Simulation summary

| Formula | Symmetry | Method | Result |
|---|---|---|---|
| monoclinic Co2Te3Ti | P2_1/m | r2SCAN+rVV10 | ΔEf -0.39 eV per atom |
| tetragonal Ag3Cl4Na | I-42m | r2SCAN+rVV10 | electron effective mass 0.33 mₑ |
| YUPt6 | P4/mmm | r²SCAN | magnetic polarization J 0.13 T; DOS spin polarization at EF 63 % |
| orthorhombic Fe5TaTi6 | Immm | r²SCAN | magnetization M 0.33 μ_B/atom |
| monoclinic Ca5Cl12Mg | C2/m | r2SCAN + spin-orbit coupling | magnitude of the valence-band spin splitting 0.00 meV; coefficient α of the SOC-induced valence-band spin splitting 0.00 eV Å; spin splitting ΔCB 0.00 meV; spin-splitting coefficient αCB 0.00 eV Å |
| NaGaI2 | P4/mmm | r2SCAN+rVV10 shifted to the HSE06 gap | RI at 589 nm (polarization ⊥ c) 2.83; index of refraction for c-polarized light (589 nm) 2.90 |
| tetragonal FeHf2Zn | P4/mmm | r²SCAN | optical dielectric constant (real part, 633 nm) 5.4; imaginary part of the dielectric constant at a wavelength of 633 nm 16 |
| cubic O7Sm2Tc2 | Fd-3m | r2SCAN shifted to the HSE06 gap | direct absorption edge (α = 10 μm⁻¹) 3.29 eV; α_dir(589 nm) 0.00 per μm; photovoltaic efficiency limit of a 0.5 μm film from direct optical transitions 3.8 % |
| tetragonal As2NiSc | P4/nmm | r²SCAN | spectral extent of optical hyperbolicity 0.00 eV; mean imaginary dielectric constant ε₂ due to interband transitions at wavelengths of 800 to 2500 nm 49 |
| Li2CaEuF8 | I-4 | r2SCAN shifted to the HSE06 gap | long-wavelength refractive index 2.75; high-frequency relative permittivity 7.56; refractive index at 589 nm 1.24; birefringence in the long-wavelength limit 0.828; Δn(589 nm) 0.288; direct absorption edge (α = 1 μm⁻¹) 0.52 eV |
| La2CuSn3 | Fmmm | r²SCAN | lightness in the CIE L*a*b* color space 75; CIE 1976 a* coordinate 1; b* 1; C* 2 |
| tetragonal Nb2TaW | P4/mmm | r²SCAN | calculated band gap with SOC 0.00 eV |